Computed values

Crystal  Space group  System  Theory  Remark  Smallest-magnitude principal value of the ¹⁷O hyperfine tensor [MHz]  ¹⁷O principal hyperfine coupling constant (middle by magnitude) [MHz]  ¹⁷O principal hyperfine coupling constant (largest in magnitude) [MHz]  Core spin-polarisation contribution to A_iso(¹⁷O) [MHz]
ferroelectric orthorhombic HfO₂  -  complex formed by C at the O position and Ta at the Hf position, charge 0, spin 1/2, on the O site with 3 Hf at a mean 2.10 Å, about C1 symmetry, nucleus: O with 4 Hf at 2.13 to 2.25 Å, 2.83 Å from the atom with the most spin  HSE06  this charge is never the stable one; the electron may be partly the host's own  -7.41  -7.48  -17.9  2.58
theta-Al₂O₃  C2/m, #12  complex formed by Mg at the Al position and an O vacancy defect, charge 0, spin 1/2, on the O site with 3 Al at a mean 1.83 Å and the Al site with 6 O at a mean 1.93 Å, about C1 symmetry, nucleus: O with 3 Al at 1.74 to 1.89 Å, 1.74 Å from the atom with the most spin, the higher in isotropic coupling's size of 2 such  HSE06  this charge is never the stable one  -25.8  -26.3  -45.6  4.62